Computed values

ZB InP, Si–vacancy complex (Si_In–v_In), charge -1, spin 1/2, about C1 symmetry, nucleus: In with 4 P at 2.54 to 2.57 Å, 2.55 Å from the atom with the most spin by DD-PBE0 on HSE06 geometries => Voronoi spin population of the atom 0.006 electrons
reaction Ir(CH2CHCHCH2)(Cp)* → Ir(cyclo[CCHCHCHCH])(CH2CHCHCH2)* + H* on Ir(111) precovered with 5.6 NH per nm², surface cell area 1.61 nm² by rev-vdW-DF2 (remark: this method missed its lab check on clean surfaces' barriers; the layer has a lower arrangement that the search missed; counts from the reactant's rearranged layer; the top may be too high, as its layer is in a higher form than the reactant's; the search may have missed a lower arrangement of the layer; it binds differently on the clean surface) => ΔΔE_TS (covered − clean, each vs. gas phase) 0.37 eV
aqueous-phase rupture of the Si–N linkage in Si(CH3)2(NH2)-NHSiH3, a cluster mimicking SiCN, by a pair of HF molecules, associative reaction path, 1 M etchant as a preformed complex, 3 added explicit waters by PBE0-D3(BJ)/SMD//B3LYP-D4 (remark: this method missed its lab check; the change with temperature is unreliable; ωB97M-V's Si-N barriers are far below those from measured etch rates) => log₁₀(k_TST/s⁻¹) per bond (80 °C, [preassociated etchant] = 1 M) 7.0
amorphous oxide of Ga and Zn in the atomic ratio 2:1, O atom (bonded to 2 Ga and 1 Zn at 1.86 to 2.01 Å), undefected host, quenched structure no. 7 by HSE06 on r2SCAN geometries (remark: such values missed their lab check; a learned potential made the glass) => ¹⁷O C_Q 4.87 MHz
Cu_i near the a-HfO2/a-In3GaZn2O8 interface, 0.5 Å deep in a-In3GaZn2O8 from interface 2, coordination 4 O + 1 Zn (q = +3), 2 O + 1 Zn (q = +1) by TASK (remark: one site in one model; the glass itself may hold the carrier; includes a wider rearrangement of the stack; not converged with the cell's size) => Fermi level above the amorphous In3GaZn2O8 VBM at which charge states +3 and +2 have equal formation energy 0.17 eV
CH3C(CH3)O adsorbed on the Pt(111) surface by optB88-vdW//rev-vdW-DF2 (remark: the same calculation in rev-vdW-DF2 missed its lab check on binding energies) => harmonic Gibbs free energy of adsorption at 10 Pa and 200 °C 0.53 eV, harmonic Gibbs free energy of adsorption at 10 Pa and 300 °C 0.78 eV, harmonic Gibbs free energy of adsorption at 10 Pa and 400 °C 1.03 eV
clean GaN(10-10) surface under −1.5% in-plane strain, reaction Ga(CH3)3(g) → Ga(CH3)2* + CH3* (dissociative adsorption; Ga(CH3)2 goes to the N atom and CH3 to the Ga atom) at two bonded surface atoms (bare Ga and bare N), 1.28 nm² surface cell by RPBE//r2SCAN+rVV10 (remark: not checked against measurements) => adsorption energy prior to reaction, negative for binding -0.21 eV, ΔE_rxn from the separated reactants to the product -1.21 eV
Y_Hf at the 180° domain wall on (010) in polar orthorhombic HfO2 (space group Pca2_1), with the tetragonal pattern reversed and the polar layers in register, which is locally Pbca, at -2% biaxial strain across the polar axis, charge -1, defect at (0, 0, 0) of the non-polar parent's cell, one defect per 52 Å² of wall by r2SCAN+rVV10 => shortest yttrium bond at the most stable domain-wall position 2.14 Å, QB(Y), lowest-energy site at the wall 2.24 e, smallest Y bond length, lower-energy domain 2.13 Å, Bader charge on Y in the energetically favored domain 2.24 e
O-covered Ta(110) at a coverage of 4.3 O atoms/nm², starting from the clean surface, removal of one surface atom as TaO2(g), 0.92 nm² surface cell by RPBE//r2SCAN+rVV10 (remark: not checked against measurements; an upper bound) => removal energy at the easiest site found, with any ligands taken from the surface 8.01 eV
clean c(4×4)α-reconstructed GaAs(001) surface, reaction PH2C(CH3)3(g) → PHC(CH3)3* + H* (dissociative adsorption; PHC(CH3)3 goes to the Ga atom and H to the As atom) at the two atoms of one dimer (bare Ga and bare As), central dimer of the block, 1.28 nm² surface cell by rev-vdW-DF2//r2SCAN+rVV10 (remark: not checked against measurements) => adsorption energy prior to reaction, negative for binding -1.11 eV, ΔE_rxn from the separated reactants to the product -0.49 eV
CH3C(CH3)NCHCH2 surface species on a Ni2Al3(10-11) slab with aluminum termination by rev-vdW-DF2 => ΔE_ZPE,ads 0.05 eV, Bader net charge Q_ads -1.61 e, adsorbate-induced work function change, one adsorbate per 1.21 nm² -0.24 eV, maximum harmonic vibrational wavenumber of the adsorbate 3054 cm^-1
diffusion of the pair of substitutional Ta and a vacancy on Al sites along the coincidence interface of Al3Sc(111) with O-terminated α-quartz SiO2(0001), 3:4 coincidence cell, rotation angle 30°, SiO2 strained by 1.7% and 1.7% by PBEsol (remark: the same calculation in r2SCAN missed its lab check; an idealized interface; a lower structure may exist) => defect formation energy at the boundary minus that of the same defect in bulk Al3Sc -2.09 eV
otherwise adsorbate-free InN(11-20) surface, reaction CH3* → CH2* + H* (decomposition of an adsorbed fragment; the group's H moves to a surface N atom that is three or more bonds from its site, and its C atom bonds to a surface In atom that is two bonds from its site) at two bonded surface atoms (In-CH3 and N-H), 1.40 nm² surface cell by r2SCAN+rVV10 (remark: not checked against measurements) => reaction energy ΔE 0.77 eV, E_rxn to the product, at the best site located -0.47 eV
a-InGaZnO (In:Ga:Zn = 1:3:2), O atom (bonded to 1 In, 1 Ga and 2 Zn; 3.75 Å from the defect) at interstitial H (charge +1; as a hydroxyl; nearest metals Ga at 2.3 Å, Ga at 2.4 Å, Zn at 2.5 Å, Zn at 2.9 Å and Ga at 3.1 Å) by HSE06 on r2SCAN geometries (remark: such values missed their lab check; a learned potential made the glass; includes a lasting rearrangement of the glass) => ¹⁷O C_Q 2.63 MHz
gas-phase dissociative electron attachment e⁻ + Y(NH2)(OiPr)2 → Y(OiPr)2⁻ + NH2 by B2GP-PLYP-D3(BJ)//ωB97X-D3(BJ) (remark: not checked against measurements) => thermodynamic threshold (T = 0 K) 3.20 eV
aqueous conversion of [Mo(C2H3O2)(OH)3(H2O)2] (distorted octahedral, triplet, ligand bound by 1 carboxyl O) to [Mo(C2H3O2)(OH)3(H2O)] (trigonal bipyramidal, triplet, ligand bound by 1 carboxyl O), balanced by liquid water; ligand, in any protonation state: acetate by LC-ωPBE-D3(BJ)/SMD//B3LYP-D4 with no outer waters (remark: not checked against measurements) => Gibbs energy change under standard-state conditions at 25 °C -2.8 kJ mol⁻¹
heavily doped SiGe (F-43m) with 3.12% substitution of Ge by Zn ([Zn] = 7.3×10²⁰ cm⁻³), non-SOC calculation, ordered alloy host at its undoped r2SCAN lattice constants, periodic neutral impurity array by TASK on r2SCAN geometries (remark: not checked against measurements) => retained spectral weight (unfolded band, Fermi surface) 63 %, contribution of zinc orbitals to the band on the Fermi surface (FS) 11 %, site-projected band weight at the Fermi surface (replaced atom, before doping) 1.9 %
amorphous oxide of In and Ga in the atomic ratio 1:1, O atom (bonded to 1 In and 2 Ga; 3.26 Å from the defect) at an O vacancy (charge +2; the missing O was bonded to 1 In and 2 Ga; nearest metals In at 2.4 Å, Ga at 2.9 Å, In at 3.3 Å, Ga at 3.4 Å and Ga at 3.5 Å) by LAK on r2SCAN geometries (remark: such values missed their lab check; a learned potential made the glass; includes a lasting rearrangement of the glass) => ¹⁷O C_Q 4.34 MHz
clean Rh(111) surface, surface Rh atom (bonded to 9 Rh, and to Cl of the adsorbate; 0.1 Å above the adsorbate-free surface's top heavy atom; one of 2 alike) beside intact adsorbed GaCl3, areal coverage of 1.01 per square nanometer by r2SCAN+rVV10 (remark: at best metastable, as a reacted form is lower) => smallest bonded Rh–Rh distance 2.66 Å, upper end of the Rh–Rh bond-length range 2.75 Å, length of the Rh-Cl bond to the adsorbed species 2.40 Å
cubic diamond (C), Mg–O complex (Mg_C–O_C), charge +2, spin 1, about C3v symmetry, nucleus: C with 4 C at 1.52 to 1.55 Å, 2.32 Å from the atom with the most spin, mean of 3 alike by HSE06 => ¹³C hyperfine tensor eigenvalue with the smallest absolute value 9.44 MHz, ¹³C hyperfine tensor eigenvalue with the second-largest absolute value 9.58 MHz, largest-magnitude principal component of the carbon-13 HFC tensor 17.3 MHz, core contribution to A_iso(¹³C) -2.50 MHz
sublimation Ce2(OtBu)8(s) → Ce2(OtBu)8(g), molecular crystal, SG P21/c, 2 f.u./primitive cell by r2SCAN+rVV10//rev-vdW-DF2 (remark: the same calculation in rev-vdW-DF2 missed its lab check on differences between like compounds) => electronic sublimation energy (no vibrational corrections) 169.4 kJ mol⁻¹, heat of sublimation at 298 K 166.8 kJ mol⁻¹
a-SiO2 surface with an areal OH density of 4.1 × 10¹⁴ cm⁻², reaction (O)2GaMe* + H2O → (O)2Ga(OH)* + CH4 (co-reactant's ligand exchange; following O-H* + GaMe3 → O-GaMe2* + CH4 and then O-H* + O-GaMe2* → (O)2GaMe* + CH4; the grafted Ga is bonded to two O of the surface), 1.45 nm² supercell by transition-state theory on RPBE//r2SCAN+rVV10 (remark: r2SCAN+rVV10 missed its lab check on barriers; one patch of a glass that a learned potential made) => base-10 log of the elementary-step rate constant, in s⁻¹, from the adsorbed initial state at 400 °C 1.2
excess Ag atom in non-crystalline Si3N4, charge q = +1, average of all cells by r2SCAN (remark: a learned potential made the glass) => Bader charge of Ag at the highest-energy point of the migration path 0.46 e, M_tot (migration transition state) 0.0 μ_B, dNN(Ag) at the migration transition state 2.15 Å, E_strain of the glass (transition state of migration) 1.80 eV
the reaction Mo(NH2)(CO)4* → Mo(NH)(CO)4* + H* on Mo/N-terminated β-Mo2N(001) by harmonic transition-state theory on RPBE//rev-vdW-DF2 (remark: a ligand is bound by another atom than usual; the barrier may be far too high, as the path may not begin at the reactant's lowest pose) => decadic logarithm of the forward rate coefficient in s⁻¹ at 200 °C -3.3, decadic logarithm of the forward rate coefficient in s⁻¹ at 300 °C -0.4, decadic logarithm of the forward rate coefficient in s⁻¹ at 400 °C 1.7